Computed values

## GaN(0001), with three F for every four top Ga atoms, after replacing 1.9 N per nm² by 3 F each, reaction N(surface) + 3/2 F2(g) → 3 F(surface) + 1/2 N2(g), 1.05 nm² cell
rev-vdW-DF2//r2SCAN+rVV10 results
remark: not checked against measurements; the polar slab has an unscreened field
mean energy of reaction for building up this coverage from zero: -9.62 eV